Compound  Symmetry  Functional  Result
VLiCs3S5  No. 2  r2SCAN meta-GGA  calculated density 3.05 g cm⁻³; E_hull (compound itself excluded from the hull) 36 meV atom⁻¹; energy of cohesion 3.65 eV/atom
IrCaBaH5  No. 129  DD-r2SCANH with spin-orbit coupling  computed Eg 1.29 eV